Q: What does WC give for CaZn$_2$SiAs in #107?
A: The electronic density of states near the Fermi level (within about 0.2 eV) is 0.320 states/eV per atom.

Task: estimate the PBEsol result for Mn3Pb in P63/mmc.
Answer: electronic density of states near the Fermi level (within about 0.2 eV) 1.333 states/eV per atom, spin polarization near the Fermi level 37.40 %, polycrystalline shear modulus in the Voigt-Reuss-Hill approximation 59.05 GPa, aggregate Young's modulus Y (VRH) 154.4 GPa, elastic stiffness c11 191.8 GPa and elastic stiffness c12 88.34 GPa